Simulation summary

With LDA, we obtain for AgMg₄Zn in Cmmm (remark: doubtful: the cell and its end members may not have kept one structure) a mixing enthalpy with respect to P6̄2m AgZn₅ and P6̄2m AgMg₅ of -16.04 meV per atom.